Ti2Ta4Nb intermetallic (No. 2), neutral Ta antisite on the Nb site (TaNb), 35-atom cell by r²SCAN+SOC → density of states within about 0.4 eV of the Fermi level 1.324 states/eV per atom
Pt6AuGa intermetallic (No. 123), Hg-for-Au substitution (HgAu), 1 in 4 by DFT (r2SCAN) → density of states within about 0.4 eV of the Fermi level 0.812 states/eV per atom
MgHf2C (magnesium hafnium carbide) (No. 166), N-for-C substitution (NC), 1 in 13 by DFT-PBEsol → density of states within about 0.4 eV of the Fermi level 0.466 states/eV per atom
Li2CaAg2As2 (lithium calcium silver arsenide) (No. 166), neutral Ag vacancy defect (VAg), 28-atom cell by MS-B86bl → density of states within about 0.4 eV of the Fermi level 0.127 states/eV per atom
Ni3AuSn6 intermetallic (No. 12) by WC → density of states within about 0.4 eV of the Fermi level 0.386 states/eV per atom
TiNbCo5Al (P4/mmm) by DFT (r2SCAN) → density of states within about 0.4 eV of the Fermi level 0.440 states/eV per atom, spin polarisation near the Fermi level -10.69 %, largest spin moment on one atom 1.276 μB
Nb4AgSnC2 (niobium silver tin carbide) (No. 187) by DFT (r2SCAN) → density of states within about 0.4 eV of the Fermi level 0.517 states/eV per atom
PdNi3In6 intermetallic (No. 156) by hybrid DFT (HSE06) → density of states within about 0.4 eV of the Fermi level 0.264 states/eV per atom
PdNi3Ga3Al intermetallic (No. 146), neutral C interstitial (C_i), 32-atom cell by MS1 → density of states within about 0.4 eV of the Fermi level 0.248 states/eV per atom
CSbTi6 (No. 148), Ge-for-Sb substitution (GeSb), 1 in 4 by hybrid DFT (HSE06) → density of states within about 0.4 eV of the Fermi level 0.410 states/eV per atom
InGa4As2Sb3 (R3m) by r²SCAN+SOC → density of states within about 0.4 eV of the Fermi level 0.024 states/eV per atom
C5Nb2Si3 (No. 156) by vdW-DF-C09 → density of states within about 0.4 eV of the Fermi level 0.348 states/eV per atom
FeIr6Pt intermetallic (No. 123) by DFT-PBEsol → density of states within about 0.4 eV of the Fermi level 1.164 states/eV per atom, spin polarisation near the Fermi level 14.36 %, largest spin moment on one atom 2.061 μB
HfWNbC3 (hafnium tungsten niobium carbide) (No. 156) by rev-vdW-DF2 → density of states within about 0.4 eV of the Fermi level 0.350 states/eV per atom
YCu2Al3 intermetallic (No. 191), Ca-for-Y substitution (CaY), 1 in 6 by DFT-PBEsol → density of states within about 0.4 eV of the Fermi level 0.272 states/eV per atom
Ta2Pt (I4/mcm) by v2-sregTM → density of states within about 0.4 eV of the Fermi level 0.744 states/eV per atom